Calculated properties

HSE06+D3(BJ) predicts that HfZrSn2Se8 (P-3m1) has a theoretical widest gap near the Fermi level of 1.037 eV and a theoretical gap between filled and empty levels of 1.037 eV.
HISS gives GaNi5Se2 (I4/mmm) a theoretical band gap of 0.0 eV.
PBEsol gives the (11-20) surface of Fe3Co3Ni (R3m) (6.2 Å film) a density of states within about 0.2 eV of the Fermi level of 1.034 states/eV per atom, a spin polarisation near the Fermi level of -70.18 % and a largest spin moment on one atom of 2.958 μB.
r2SCAN predicts that AsCu2Ga6P3Te4 (Fmm2) has a formation energy of -0.4 eV/atom.
LDA predicts that a neutral I vacancy in cesium platinum iodide (Fm-3m) (36-atom simulation cell) (remark: doubtful: the moment doesn't fit the electron count, so bands are partly filled on this k-mesh) has a net spin moment of the cell of 0.723 μB and a largest spin moment on one atom of 0.278 μB.
r2SCAN+SOC gives an Au substitutional on W in hexagonal tungsten disilicide (P6_222) (site fraction 1/9) a theoretical gap between filled and empty levels of 0.000 eV.
N12 predicts that ordered Zr0.5Ti0.5NiGe (R3m) (remark: doubtful: it includes the strain energy of another functional's geometry) has a formation energy of -0.7 eV/atom.
HSE06 predicts that the (100) surface of MoAlSb (I4mm) (3.4 Å film) has a density of states within about 0.2 eV of the Fermi level of 0.266 states/eV per atom.
PBEsol gives a Zn substitutional on Fe in Co2FeNi4Pt (Pmmm) (site fraction 1/4) a lattice constant a of 3.543 Å, a lattice constant b of 3.593 Å, a lattice constant c of 7.035 Å, a mean distance from the doped site to its 12 nearest neighbours of 2.504 Å and a change in volume per atom of 0.240 %.
PET-MAD-S 1.6 (machine-learned potential) gives Cu4PtRh(110) surface (P4/mmm) (t_film = 7.7 Å) a surface energy of 1.9 J/m2.
PET-OMat-S (machine-learned potential) gives Mg3PdZn (C2/m) a volume of 18 Å³/atom.
r2SCAN+D3(BJ) predicts that AgAu5(010) surface (Cmmm) (t_film = 12.4 Å) (remark: doubtful) has a work function of 5.0 eV.
PBEsol gives a Fe substitutional on Ni in Au4Mg2Ni (I4/mmm) (site fraction 1/4) a lattice constant a of 5.510 Å, a lattice constant c of 7.893 Å, a mean distance from the doped site to its 12 nearest neighbours of 2.781 Å and a change in volume per atom of 0.530 %.
r2SCAN+D3(BJ) gives a neutral native Se interstitial in Br2Se2Zr (C2/m) (30-atom simulation cell) a largest shift of a host atom of 0.544 Å.
r2SCAN predicts that a S substitutional on O in Br2Cs2ORb2 (I4/mmm) (site fraction 1/5) has a substitution energy of 0.8 eV.
r2SCAN gives a neutral N vacancy (site 1 of 3) in N5Sc6 (C2/m) (33-atom simulation cell) a density of states within about 0.4 eV of the Fermi level of 0.263 states/eV per atom.
HSE06 gives dizirconium silicide(10-10) surface (P-62m) (t_film = 19.0 Å) a work function of 3.6 eV.
PET-OMat-S (machine-learned potential) predicts that neutral antisite Cu on the Ag sublattice in AgAlCu2Sc4 (R-3m) (32-atom cell, chemical potentials of the pure elements) has a formation energy of 0.0 eV.
PBEsol predicts that a neutral O vacancy (next to 2 Ti and 1 V) in TiVO4 (Pmc21) (24-atom cell, from the pure elements) has a formation energy of 4.8 eV.
PBEsol predicts that MnPt3(0001) surface (P6_3/mmc) (t_film = 6.7 Å) has a work function of 5.4 eV.
r2SCAN gives vanadium monosulfide(11-20) surface (P-6m2) (t_film = 9.3 Å) (remark: doubtful) a density of states within about 0.2 eV of the Fermi level of 0.507 states/eV per atom, a spin polarisation near the Fermi level of -9.23 % and a largest spin moment on one atom of 2.025 μB.
r2SCAN gives HfV5Nb2Co4 (I4/mmm) (remark: doubtful) a density of states within about 0.4 eV of the Fermi level of 0.732 states/eV per atom, a spin polarisation near the Fermi level of 25.36 % and a largest spin moment on one atom of 1.600 μB.
r2SCAN predicts that a neutral Sr vacancy (next to 4 Sn and 12 Zn) in Sn3Sr2Zn5 (P4mm) (30-atom cell, chemical potentials of the pure elements) has a formation energy of 3.3 eV.
TPSS gives Ag3Bi2FrK2 (R-3m) (remark: doubtful: it includes the strain energy of another functional's geometry) a formation energy of -0.2 eV/atom.